According to HSE06, tellurium substituting for arsenic at the Pt(001)/GaAs(001) interface (1.56×10¹⁴ per cm²) (remark: a coarse k-mesh; a lone dopant may differ; an idealized interface; the same calculation in r2SCAN failed its lab check on Si and Ge) has a change in n-type Schottky barrier height (doped − undoped) of 0.03 eV.